Q: What does DFT-r2SCAN give for CsNa2YBi2 [Pmc2_1]?
A: The volumetric mass density is 4.91 g/cc, the formation energy with respect to competing phases is 56 meV atom⁻¹ and the cohesive energy (E_coh) is 2.61 eV/atom.

Q: What does DFT-r2SCAN give for Ti2Ru2Si [P6_3/mmc]?
A: The volumetric mass density is 7.73 g/cc, the formation energy with respect to competing phases is 64 meV atom⁻¹ and the cohesive energy (E_coh) is 6.16 eV/atom.

Task: estimate the DFT-r2SCAN result for Li2SrCr2Se5 [P3m1].
Answer: formation energy per atom -1.23 eV/atom

Task: estimate the r²SCAN+U result for the (0001) face of Zn6FeGaO9 [P6_3/mmc] (remark: may be polar).
Answer: surface energy γ 1.22 J m⁻²

Task: estimate the DFT-r2SCAN result for CrAgAl2 [Fm-3m].
Answer: V/N 15.6 Å3/atom

Task: estimate the DFT-r2SCAN result for SrCaHf2O6 [Cmcm].
Answer: calculated direct gap E_g^dir 4.66 eV

Q: What does DFT-r2SCAN give for the (101) face of L10-ordered MnGa?
A: The surface energy γ is 1.14 J m⁻².

Q: What does r²SCAN+U+rVV10 give for PbMnO(BO3) [Pnma]?
A: The calculated E_gap is 0.90 eV.

Task: estimate the DFT-r2SCAN result for BaNiTe3 [P-1] (remark: the magnetic order is undecided).
Answer: magnetization M 0.22 μ_B/atom

Q: What does r²SCAN+U give for AgCo2O4 [P2/c]?
A: The magnetization M is 0.00 μ_B/atom.

Task: estimate the DFT-r2SCAN result for Mn2AlGe [P4/mmm].
Answer: maximum on-site magnetic moment 3.56 μB, μ_0M_s 0.00 T, absolute spin polarisation at the Fermi level 0.00 % and ferromagnetic stabilization energy relative to the lowest competing magnetic order -120 meV per magnetic atom

Task: estimate the DFT-r2SCAN result for the (10-12) face of Li2NiMo3N6 [P6_322].
Answer: electron work function 4.40 eV

Q: What does DFT-r2SCAN give for NiSi3 [Cmce]?
A: The magnetization M is 0.00 μ_B/atom.

Q: What does DFT-r2SCAN give for ScTiTa2B8 [Pmmm]?
A: The magnetization M is 0.00 μ_B/atom.

Task: estimate the r²SCANh result for Ba13Se9S3 [R3].
Answer: formation energy per atom -2.33 eV/atom

Task: estimate the DFT-r2SCAN result for ScTiN2 [R-3m].
Answer: volumetric mass density 4.87 g/cc, formation energy with respect to competing phases -1 meV atom⁻¹ and cohesive energy (E_coh) 6.64 eV/atom

Task: estimate the a learned potential, on a structure that the potential relaxed and DFT didn't result for Nb4C3N [R-3m].
Answer: equilibrium volume V_0 from ML force field relaxation only (no DFT relaxation) 10.90 Å3/atom, energy of formation ΔE_f from a machine-learned interatomic potential at the geometry optimized with that potential rather than DFT -0.820 eV/atom and MLIP energy above competing phases (MLIP-relaxed structure, no DFT relaxation) 17 meV atom⁻¹

Task: estimate the DFT-r2SCAN result for Zr4PtB6 [Cmmm].
Answer: magnetization M 0.00 μ_B/atom

Q: What does DFT-r2SCAN give for hexagonal MnNiGe?
A: The modulus of rigidity is 67 GPa and the Young's modulus E is 173 GPa.

Q: What does r²SCAN+rVV10 give for PtMoO5 [P2_1]?
A: The calculated direct gap E_g^dir is 0.81 eV.

Q: What does DFT-r2SCAN give for Zr3O2 [Cm]?
A: The formation energy per atom is -2.34 eV/atom.

Q: What does DFT-r2SCAN give for Ag2HfO3 [R3]?
A: The V/N is 14.5 Å3/atom.

Task: estimate the DFT-r2SCAN result for Ti4CdB6 [P-6m2].
Answer: volumetric mass density 5.32 g/cc, formation energy with respect to competing phases 21 meV atom⁻¹, cohesive energy (E_coh) 6.09 eV/atom and electronic DOS g(E_F) 0.17 per eV per atom

Q: What does DFT-PBEsol give for the (112) surface of MoTc2B2 [C2/m]?
A: The electron work function is 4.98 eV.